First-principles data

rhombohedral Ca2RuZn3 in R-3m, rhombohedral
functional: TPSS
calculated band-gap energy: 0.0 eV

trigonal W3MoS2Se6 in P3m1, trigonal, biaxial ε∥ = -0.75%, (0001) plane
functional: HSE06+D3(BJ)
calculated band-gap energy: 1.2 eV